Calculated properties

## α-cristobalite SiO2(101) with 4.9 NH2 per nm², band of the Si-N stretch of NH2 bonded to Si (mixed with the motion of the slab's own bonds; 7 modes per cell) at the reacting site before the step N-H* + HfCl4 → N-HfCl3* + HCl, 1.6 nm² cell
r²SCAN+rVV10 results
remark: one of several forms of this termination
d_avg of the bonds involved in the stretching mode: 1.707 angstrom
Cartesian interatomic force constant along the bond: 22.5 eV/Å²